DFT results

TiN(111), with a full layer of O in the places of the next N, and H on one O in three, N atom (in C11H24HfN3, which has no bond to the surface; bonded to H, 2 C and Hf; donating 2 H bonds to O) of reacted HfCp(NMe2)3 (turned into C11H24HfN3 (with H from the slab, with no bond to the surface)), coverage 0.62 per nm²
functional: RPBE ΔSCF on r²SCAN+rVV10 geometries
remark: not checked against measurements; an idealized termination; other products may be lower; the hole is probably overscreened in this small cell; a charge-transfer final state, so the main line may lie higher
core-level N 1s binding-energy shift (relative to N bonded to 2 C and Hf in gaseous HfCp(NMe2)3, a mean over 3 such atoms, after adding the adsorbate-free surface's work function): 2.02 eV